Calculated properties

We ran r²SCAN+rVV10 on Fm-3m TiN(100) on P63/mmc AuSn(10-10), fit 2 and found that its work of separation is 0.884 J/m², its shortest distance across is 2.44 Å and its contact potential is -1.52 eV.

We ran r²SCAN+rVV10 on a cubic BeS(110)/cubic spinel ZnAl2S4(100) junction, fit 3 and found that its shortest distance across is 2.06 Å.

We ran r²SCAN+rVV10 on a cubic AlP(110)/monoclinic Al2O3(100) junction and found that its work of separation is 0.524 J/m², its shortest distance across is 1.89 Å and its interface dipole is 1.04 eV.

When a cubic CaO(100)/rhombohedral NaErS2(10-14) junction is calculated with r²SCAN+rVV10, the work of separation is 0.722 J/m², the shortest distance across is 2.26 Å and the interface dipole is -1.98 eV.

When the hexagonal WN(10-10)/cubic CaS(100) interface, fit 2 is calculated with r²SCAN+rVV10 with HSE06 band edges (remark: this method failed a lab check: a barrier's change between two metals on one substrate), the electron barrier is 2.96 eV and the hole barrier is 0.437 eV.

When an orthorhombic CaTiO3(100)/rhombohedral LaAlO3(10-14) junction is calculated with r²SCAN+rVV10, the work of separation is 3.30 J/m², the shortest distance across is 1.91 Å and the interface dipole is -0.215 eV.

We ran r²SCAN on HfNbS (No. 62) and found that its volume is 16.6 Å³/atom.

When P63/mmc Nd(0001) on P213 RuSi(110) is calculated with r²SCAN+rVV10 (remark: this method failed a lab check: work of separation), the work of separation is 3.66 J/m².

When a hexagonal WC(10-11)/cubic Ge(110) junction, fit 3 is calculated with r²SCAN+rVV10, the shortest distance across is 2.20 Å and the interface dipole is -0.465 eV.

When a film of RuAl(110) on Ca-terminated orthorhombic perovskite-type CaZrO3(010) is calculated with r²SCAN+rVV10 (remark: this method failed a lab check: a work of adhesion's change between two substrates), the work of separation is 1.16 J/m², the work of adhesion (at most twice the metal's surface energy) is 1.16 J/m² and the contact angle is 125 degrees.

When Fm-3m ScS(100) on F-43m ZnS(110) is calculated with r²SCAN+rVV10 with HSE06 band edges (remark: this method failed a lab check: a barrier's change between two metals on one substrate), the electron barrier is 0.865 eV and the hole barrier is 2.54 eV.

We ran r²SCAN+rVV10 on a monoclinic Ta6S(001)/orthorhombic Fe3Al2Si4(010) junction and found that its work of separation is 4.94 J/m², its shortest distance across is 2.38 Å and its contact potential is -0.167 eV.

We ran r²SCAN+rVV10 on Hf3CN (No. 160) and found that its volume is 14.3 Å³/atom.

We ran r²SCAN+rVV10 with HSE06 band edges on Fm-3m Li2S(111) on Fm-3m Mg2Sn(111) and found that its valence offset (film less substrate) is -3.51 eV and its conduction offset (film less substrate) is 0.771 eV.

We ran HSE06 + spin-orbit coupling on In0.75Al0.25As/In0.0625Ga0.9375Sb on In0.75Al0.25As(110) and found that its electron barrier from the first layer into the second is 0.572 eV, its hole barrier from the first layer into the second is -0.918 eV, its computed first layer's gap is 0.848 eV and its computed second layer's gap is 0.502 eV.

When Fm-3m SrS(100) on I-4m2 KGa3(112) is calculated with r²SCAN+rVV10 with HSE06 band edges, the valence offset (film less substrate) is -2.04 eV and the conduction offset (film less substrate) is 0.853 eV.

When cubic ZnS(110) deposited on cubic BeSe(100), fit 2 is calculated with r²SCAN+rVV10 with HSE06 band edges, the valence offset (film less substrate) is -0.968 eV and the conduction offset (film less substrate) is -0.899 eV.

We ran r²SCAN+rVV10 with HSE06 band edges on cubic ZnS(110) deposited on tetragonal BAsO4(100) and found that its valence offset (film less substrate) is 3.87 eV and its conduction offset (film less substrate) is 0.533 eV.

We ran r²SCAN+rVV10 with HSE06 band edges on tetragonal RbN3(112) deposited on cubic InP(100) and found that its valence offset (film less substrate) is -2.27 eV and its conduction offset (film less substrate) is 1.91 eV.

When Fm-3m BaF2(111) on P-6m2 GaSe(0001) is calculated with r²SCAN+rVV10, the work of separation is 0.219 J/m², the shortest distance across is 3.12 Å and the interface dipole is -0.0169 eV.

When cubic ScN(100) deposited on hexagonal ZnO(10-10) is calculated with r²SCAN+rVV10 with HSE06 band edges, the valence offset (film less substrate) is 1.77 eV and the conduction offset (film less substrate) is 0.176 eV.

When the In0.875Ga0.125As0.4375P0.5625/InxGa1−xP (x = 0.9375) interface, strained to InP (001) is calculated with HSE06 + spin-orbit coupling, the electron barrier from the first layer into the second is 0.194 eV, the hole barrier from the first layer into the second is 0.232 eV, the computed first layer's gap is 0.939 eV and the computed second layer's gap is 1.36 eV.

We ran r²SCAN+rVV10 on a cubic ScB12(100)/orthorhombic K2Se3(010) junction and found that its shortest distance across is 2.08 Å and its interface dipole is -0.0705 eV.

When P-3m1 SrMg2As2(0001) on Pmn21 Cu2CdGeS4(010) is calculated with r²SCAN+rVV10, the work of separation is 0.662 J/m², the shortest distance across is 2.33 Å and the interface dipole is -0.705 eV.

We ran r²SCAN+rVV10 on Fm-3m NaCl(110) on Cmcm Sr3Sn2O7(100), fit 2 and found that its work of separation is 0.545 J/m², its shortest distance across is 2.33 Å and its interface dipole is 1.23 eV.

When Ge/MgS on GaAs(110) is calculated with HSE06 + spin-orbit coupling (remark: this method failed a lab check: barrier for electrons), the electron barrier from the first layer into the second is 0.505 eV.

We ran r²SCAN+rVV10 on a hexagonal ZrB2(10-11)/hexagonal AlN(10-10) junction, fit 3 and found that its shortest distance across is 1.46 Å and its interface dipole is 0.554 eV.

When a hexagonal Zr(0001)/hexagonal BN(0001) junction is calculated with r²SCAN+rVV10, the shortest distance across is 2.38 Å and the interface dipole is 1.34 eV.

When the cubic Fe(110)/orthorhombic CaSnO3(001) interface, fit 2 is calculated with r²SCAN+rVV10 with HSE06 band edges (remark: this method failed a lab check: a barrier's change between two metals on one substrate), the electron barrier is 0.0749 eV and the hole barrier is 4.13 eV.

When the β-(AlxGa1−x)2O3 (x = 0.125)/β-(AlxGa1−x)2O3 (x = 0.625) interface, strained to β-Al0.25Ga1.75O3 (−201) is calculated with a dielectric-dependent hybrid + spin-orbit coupling, the electron barrier from the first layer into the second is 0.874 eV, the computed first layer's gap is 5.31 eV and the computed second layer's gap is 6.44 eV.

We ran r²SCAN+rVV10 on a face-centered cubic Pt(110)/orthorhombic CaSnO3(010) junction, fit 4 and found that its shortest distance across is 2.06 Å and its interface dipole is 0.451 eV.

When Fm-3m KBr(100) on Fm-3m K2Se(110), fit 2 is calculated with r²SCAN+rVV10, the work of separation is 0.247 J/m², the shortest distance across is 3.23 Å and the interface dipole is -0.0129 eV.